Simulation summary

DFT-HSE06 predicts that the (101) surface of Pt4AgZn5 (P4/mmm) (8.4 Å film) (remark: doubtful: it includes the strain energy of another functional's geometry) has a γ_surf of 1.6 J/m2.
DFT-PBEsol predicts that a (101)-oriented surface of tetragonal FeNi5 (P4/mmm, tetragonal) (11.9 Å slab) has a γ_surf of 2.7 J/m2.
HISS gives a (010)-oriented surface of orthorhombic Mn2Co3Si (Cmmm, orthorhombic) (11.9 Å slab) (remark: doubtful: it includes the strain energy of another functional's geometry) a γ_surf of 1.6 J/m2.
DFT-PBEsol predicts that the (010) surface of HfNbNiSi2 (C2/m) (5.7 Å film) has a γ_surf of 2.7 J/m2.
MACE-MPA-0 (machine-learned potential) gives a (100)-oriented surface of tetragonal LaMnTiGe2 (I-4m2, tetragonal) (4.1 Å slab) a γ_surf of 1.4 J/m2.
MEAM (force field) gives the (001) surface of Mn2Fe2Co3 (I4/mmm) (9.9 Å film) a γ_surf of 1.9 J/m2.
DFT-HSE06 gives a (100)-oriented surface of tetragonal CaNiCN (P4/nmm, tetragonal) (10.3 Å slab) (remark: doubtful: it includes the strain energy of another functional's geometry) a γ_surf of 1.4 J/m2.
DFT-HSE06 gives a (100)-oriented surface of orthorhombic GaAl4P2As3 (Imm2, orthorhombic) (7.9 Å slab) a γ_surf of 0.8 J/m2.